Computed values

1. single P adatom on uncoated GaN(10-10): transition-state theory on rev-vdW-DF2 with r²SCAN+rVV10's prefactor (remark: the same calculation in r2SCAN+rVV10 missed its lab check on barriers; the search for paths was incomplete; the prefactor is assumed, and may be tenfold off) single-path hopping rate in the second most favorable direction at 25 °C 4.2e-23 s⁻¹, single-path hopping rate in the second most favorable direction at 100 °C 4.8e-16 s⁻¹, single-path hopping rate in the second most favorable direction at 250 °C 5.3e-08 s⁻¹, single-path hopping rate in the second most favorable direction at 400 °C 0.0015 s⁻¹
2. lone indium adatom on bare cubic-phase TaN(100) with a distorted structure: transition-state theory on RPBE with rev-vdW-DF2's prefactor (remark: the same calculation in r2SCAN+rVV10 missed its lab check on barriers; a soft, vacancy-free slab, unlike the real crystal) single-path hopping rate in the second most favorable direction at 25 °C 1.8e+06 s⁻¹, single-path hopping rate in the second most favorable direction at 100 °C 2.7e+07 s⁻¹, single-path hopping rate in the second most favorable direction at 250 °C 6e+08 s⁻¹, single-path hopping rate in the second most favorable direction at 400 °C 3.3e+09 s⁻¹
3. single Bi atom adsorbed on Rh(110): transition-state theory on r²SCAN+rVV10 with PBEsol's prefactor (remark: this method missed its lab check on barriers; the slab's magnetism may be an artefact) single-path hopping rate in the second most favorable direction at 25 °C 3.5e-11 s⁻¹, single-path hopping rate in the second most favorable direction at 100 °C 1.2e-06 s⁻¹, single-path hopping rate in the second most favorable direction at 250 °C 0.18 s⁻¹, single-path hopping rate in the second most favorable direction at 400 °C 140 s⁻¹
4. single Ni atom adsorbed on Al(110): transition-state theory on RPBE with r²SCAN+rVV10's prefactor (remark: the same calculation in r2SCAN+rVV10 missed its lab check on barriers; the adatom is metastable, as it's lower once it enters or rearranges the surface) single-path hopping rate in the second most favorable direction at 25 °C 2.6e-09 s⁻¹, single-path hopping rate in the second most favorable direction at 100 °C 4.6e-05 s⁻¹, single-path hopping rate in the second most favorable direction at 250 °C 3.1 s⁻¹, single-path hopping rate in the second most favorable direction at 400 °C 1500 s⁻¹